DFT results

AlZr2NbO8 (I-4), -3% axial strain in the [001] direction / PBEsol / energy relative to the unstrained cell: 9.721 meV/atom / uniaxial stress, positive in tension: -9.763 GPa
CeAu4Si2 (Cmmm), -1.5% isotropic strain within the (100) plane / SevenNet-l3i5 (machine-learned potential) / energy relative to the unstrained cell: 2.936 meV/atom / mean in-plane stress, positive in tension: -1.704 GPa
Al3SbAs2 (P3m1), -4.5% isotropic strain within the (0001) plane / MACE-MPA-0 (machine-learned potential) / energy relative to the unstrained cell: 44.24 meV/atom / mean in-plane stress, positive in tension: -6.454 GPa
8H-ZnS (P63mc), +1% biaxial strain in the (10-10) plane, other dimensions held / PBEsol / energy relative to the unstrained cell: 1.809 meV/atom / mean in-plane stress, positive in tension: 1.754 GPa